Q: What does r²SCAN give for amorphous Co$_{55}$B$_{22}$Zr$_{18}$Sc$_5$ (remark: a learned potential made the glass; this method failed its lab check)?
A: The lattice component of the thermal conductivity at 300 K is 0.69 W m⁻¹ K⁻¹.

Q: What does HSE06 give for the C interstitial in amorphous Mg$_{14.29}$Al$_{28.57}$O$_{57.14}$ (avg. over sites) (remark: this method missed its lab check; a learned potential made the glass)?
A: The E$_t$ − E$_V$, vertical transition +3 → +2 is 3.39 eV, the vertical defect level below E$_c$, charge state +3 to +2 is 1.75 eV, the E$_t$ − E$_V$, vertical transition +1 → +2 is 0.70 eV, the vertical defect level below E$_c$, charge state +1 to +2 is 4.47 eV, the E$_t$ − E$_V$, vertical transition +1 → 0 is 5.16 eV and the vertical defect level below E$_c$, charge state +1 to 0 is -0.02 eV.